{"formula": "C54 titanium digermanide", "sg": "Fddd", "case": "Va_Ti (q = 0), Ti-rich limit, 36-atom supercell", "xc": "PET-OMat-S (machine-learned potential)", "formation energy [eV]": 2.94}
{"formula": "TiSi3C4", "sg": "R3m", "case": "Cu_i (q = 0), vs. pure elements, 32 atoms/cell", "xc": "DFT-PBE", "remark": "doubtful: it includes the strain energy of another functional's geometry", "formation energy [eV]": 3.19}
{"formula": "Pb3S2Se", "sg": "P-3m1", "case": "Va_Se (q = 0), vs. pure elements, 24 atoms/cell", "xc": "MACE-MPA-0 (machine-learned potential)", "formation energy [eV]": 2.18}
{"formula": "Ga5BP6", "sg": "P3m1", "case": "Ga_P (q = 0) (site 3 of 6), vs. pure elements, 36 atoms/cell", "xc": "DFT-r2SCAN", "remark": "doubtful", "formation energy [eV]": 2.70}
{"formula": "Ba2LaTaO6", "sg": "R-3", "case": "neutral O vacancy, 30-atom cell, from the pure elements", "xc": "RPBE", "remark": "doubtful: it includes the strain energy of another functional's geometry", "formation energy [eV]": 6.39}
{"formula": "RhAl5", "sg": "Amm2", "case": "Va_Rh (q = 0), Rh-rich limit, 36-atom supercell", "xc": "DFT-PBE", "remark": "doubtful: it includes the strain energy of another functional's geometry", "formation energy [eV]": 2.66}
{"formula": "tungsten(IV) sulfide", "case": "Va_W (q = 0) in a sheet, W-rich limit, 36-atom supercell", "xc": "SevenNet-0 (machine-learned potential)", "formation energy [eV]": 3.82}
{"formula": "RbAu4In2", "sg": "I4/mcm", "case": "In_Au (q = 0), vs. pure elements, 28 atoms/cell", "xc": "PET-OMAD-S (machine-learned potential)", "formation energy [eV]": 0.11}
{"formula": "Sn2GeSeTe2", "sg": "P3m1", "case": "Ge_Sn (q = 0) (next to 6 Te), vs. pure elements, 24 atoms/cell", "xc": "DFT-PBEsol", "formation energy [eV]": 0.41}
{"formula": "HfZr4CN4", "sg": "Cm", "case": "C_i (q = 0), vs. pure elements, 30 atoms/cell", "xc": "DFT-PBE", "formation energy [eV]": 4.35}
{"formula": "ordered Hg0.5Zn0.5Te", "sg": "R3m", "case": "Va_Te (q = 0) (next to 3 Hg and 1 Zn), biaxially strained by +2.4% in the (0001) plane ({111} in cubic notation), cell of 28 atoms, elemental reference states", "xc": "DFT (LDA)", "remark": "doubtful: it includes the strain energy of another functional's geometry", "formation energy [eV]": 2.30}
{"formula": "Mg6CdFeO8", "sg": "P4/mmm", "case": "neutral O vacancy (next to 6 Mg), 32-atom cell, from the pure elements", "xc": "DFT-PBE", "formation energy [eV]": 6.45}
{"formula": "PtCuAl4", "sg": "R-3m", "case": "neutral Al vacancy (10-fold site), 24-atom cell, from the pure elements", "xc": "r2SCAN+SOC", "remark": "doubtful: it includes the strain energy of another functional's geometry", "formation energy [eV]": 2.33}
{"formula": "AlGa5Se3S3", "case": "Va_Ga (q = 0) (next to 1 Al, 2 S and 1 Se) in a sheet, vs. pure elements, 36 atoms/cell", "xc": "SevenNet-l3i5 (machine-learned potential)", "formation energy [eV]": 1.83}
{"formula": "dhcp palladium", "case": "Va_Pd (q = 0) (site 2 of 2), vs. pure elements, 36 atoms/cell", "xc": "DFT-PBEsol", "formation energy [eV]": 1.42}
{"formula": "defect chalcopyrite zinc aluminum selenide", "case": "Va_Al (q = 0) (site 1 of 2), vs. pure elements, 35 atoms/cell", "xc": "SevenNet-0 (machine-learned potential)", "formation energy [eV]": 4.38}